Simulation summary

compound & symmetry & system & theory & remark & result \\
\hline
wurtzite ZnO with 25% Na and 25% In on the cation sublattice & - & zero stress, single Zn$_{24}$Na$_{12}$In$_{12}$O$_{48}$ SQS, homogeneous polarization switching via the nonpolar h-BN-like phase & HSE06 on r2SCAN+rVV10 geometries & not checked against measurements; the band's highest image may be no saddle & polarization switching barrier 29.9 meV per formula unit \\
WC & P-6m2 & Au migration by the vacancy mechanism, on C's site, paired with a vacancy of C & optB86b-vdW on r2SCAN geometries & not checked against measurements; the host rearranges differently round the pair and the lone vacancy & solute–vacancy binding energy (positive = attractive) 0.87 eV \\
Ta$_5$N$_6$ & P6$_3$/mcm, No. 193 & $\mathrm{Os_{i}}$ defect & PBEsol on r2SCAN geometries & not checked against measurements & solution energy of Os relative to bulk Os 5.36 eV \\
bare Mo(110) surface & - & band of the antisymmetric deformation of CH3 bonded to C (one mode per cell) at the reacting site before the step Et* + H* → C2H6 (earlier: C2H6 dissociates at a bond to H), 1.1 nm² supercell & r2SCAN+rVV10 & such values missed their lab check in r2SCAN+rVV10 & vibrational frequency in the harmonic approximation 1344 cm^-1; harmonic frequency ω of the deuterated analog (D for H) 960 cm^-1 \\
ruthenium & P6$_3$/mmc, No. 194 & cleavage along a (0001) plane doped with Cu at Ru sites, Cu in the uncleaved crystal, Cu areal density 15.79 nm⁻², i.e. 1 per 2D primitive cell, uncharged cell, interlayer spacing 2.13 Å at the cut & r2SCAN & - & Cu Bader charge 0.05 e; minimum Cu-Ru distance 2.648 angstrom; out-of-plane expansion at the sheet -0.13 angstrom \\
clean GaN(10-10) surface & - & ordered monolayer of the phosphonic acid C8H19O3P (R-PO(OH)2 → RPO3H* + H*, R = octyl, H* on a surface anion), 4.06 molecules per square nanometre, with 2 in the computational cell & rev-vdW-DF2 & this kind of calculation missed its lab check; protons moved, so the layer isn't quite the equation's product & coating thickness t (highest atom of the surface before coating to highest atom of the monolayer, H ignored) 10.6 angstrom \\
the reaction Ir(PF3)* → Ir* + PF3* on Si-terminated IrSi(011) (axes b < a < c) precovered with 16.5 Si per nm² & - & 1.57 nm² cell & r2SCAN+rVV10//rev-vdW-DF2 & this method puts whole depositions too far uphill; the surface itself rearranges; the layer rearranges into a higher form than its reference, and a lower one may exist & reaction energy for separately adsorbed reactants and products 1.06 eV \\
θ-aluminum oxide & C2/m, No. 12 & $\mathrm{V_{Al}}$-$\mathrm{Ga_{Al}}$ pair, charge -2, spin 1/2, on the Al site with 4 O at a mean 1.77 Å and the Al site with 4 O at a mean 1.77 Å, about C1 symmetry, nucleus: Al with 6 O at 1.84 to 2.05 Å, 1.89 Å from the atom with the most spin & HSE06 & - & ²⁷Al nuclear quadrupole coupling constant (NQCC) 3.98 MHz; EFG asymmetry parameter η 0.45; integrated spin magnetization in the atom's Voronoi volume -0.005 electrons; s-orbital spin population in the atom's PAW sphere -0.003 electrons; local p-channel spin population (PAW-sphere projection) -0.005 electrons; N$_d$↑ − N$_d$↓ in the atom's PAW sphere -0.001 electrons \\
fluorinated monoclinic HfO$_2$ (001) surface with 7.6 F in bridging sites per nm², after 1.9 HF per nm² adsorbed & - & removal of one surface atom as HfF4(g), surface unit cell of 1.05 nm² & rev-vdW-DF2//r2SCAN+rVV10 & not checked against measurements; an upper bound; the starting surface has a lower form & minimum removal energy over the sites sampled, any ligands coming from the surface 4.55 eV \\
amorphous HfO$_2$ capacitor with TiN(001) electrodes & - & N atom (bonded to 3 Hf at 2.03 to 2.15 Å and 1 Ti at 2.14 Å; 0.1 Å from the defect's centre; 2.1 Å into the amorphous HfO2 from the electrode's outer plane) at an O vacancy (2.2 Å into the amorphous HfO2 from the electrode's outer plane) in a stack & r2SCAN ΔSCF & atoms' shifts narrowly missed their lab check; one small model of the interface; the stack has a lower, rebuilt form; includes a wider rearrangement of the stack; atoms move off their sites & Fermi-level-referenced N 1s binding energy (calibrated with one measured line) 396.81 eV; N 1s CLS vs. the average BE in the defect-free electrode interior -0.32 eV \\
H loss from cyclo[C(CHCH$_3$)CH(O)CHCHCH]* to the surface, giving cyclo[C(CHCH$_2$)CH(O)CHCHCH]* + H*, on Rh(100) & - & - & non-spin-polarized r2SCAN+rVV10//rev-vdW-DF2 & the same calculation in rev-vdW-DF2 missed its lab check; these minima needn't be the lowest & E$_a$,fwd (from the adjacent pre-TS minimum) 0.029 eV; transition-state energy relative to the local minimum just after it on the reaction path 0.650 eV \\
C & Fd-3m & Al on C's site next to Al on C's site, charge 0, atom: Al with 6 C at 1.84 to 2.33 Å and 1 Al at 2.21 Å, part of the defect & r2SCAN ΔSCF & such values missed their lab check, which had only other elements; one k-point can split like atoms by about 0.3 eV & Al 2p core-level binding energy shift relative to substitutional Al on the C site in charge state -1 2.14 eV; initial-state component of the Al 2p XPS chemical shift, referenced to aluminum substituting for carbon in the -1 charge state 2.20 eV; final-state screening term in ΔE$_B$(Al 2p) relative to Al_C(q = -1) -0.06 eV \\
a free-standing (111) film of 6 cation layers cut from polar orthorhombic (Pca21) ZrO2 & - & polar axis c, with 1 × (OH⁻ added on the positive face and H⁺ added on the negative face), doped with 2 Y for Zr and 1 O vacancy per 46 Å² cell, dopants in the middle layers & r2SCAN on r2SCAN+rVV10 geometries & not checked against measurements; sensitive to the arrangement of H; its sign can depend on which middle layer the dopants took & change in the vacuum level difference across the slab relative to the undoped slab (positively polarised face minus negatively polarised face) 0.59 eV \\
indium zinc oxide (amorphous, 5 In per 1 Zn) & - & 13 O atoms (those within 4 Å of the defect) at an O vacancy (charge +2; the missing O was bonded to 4 In; nearest metals In at 1.8 Å, In at 2.4 Å, In at 2.9 Å, In at 3.0 Å and Zn at 3.2 Å) & r2SCAN & not checked against measurements; a learned potential made the glass; without the cell's charged background, about 0.2 eV higher per unit of positive charge & site-averaged initial-state O 1s CLBE shift relative to the same sites without the defect 0.20 eV \\
interstitial H defect near the a-Al$_2$O$_3$/β-Ga$_2$O$_3$ interface with (-201) orientation & - & 4.7 Å into the amorphous Al2O3 from interface 1, bonded to 1 O at charge +1, bonded to 2 Al at charge -1, Fermi level at the VBM of β-Ga2O3, against H2 molecules & r2SCAN & one site in one model; not checked against measurements & formation energy, charge state 0 2.68 eV; formation energy, charge state -1 5.34 eV \\
solid Ga(C13H25N2)(Me)2 (C13H25N2 has SMILES CC(=CC(C)=NC(C)(C)C)[N-]C(C)(C)C) & - & molecular crystal, space group Fdd2, 2 formula units per primitive cell, hypothetical packing copied from the Al analogue & r2SCAN-D4//rev-vdW-DF2 & the same calculation in rev-vdW-DF2 missed its lab check on differences between like compounds & electronic sublimation energy (no vibrational corrections) 103.3 kJ/mol; sublimation enthalpy at 298 K from the static energy with a −2RT correction 98.4 kJ/mol; D4 London dispersion contribution to the sublimation energy (no vibrations) 70.0 kJ/mol \\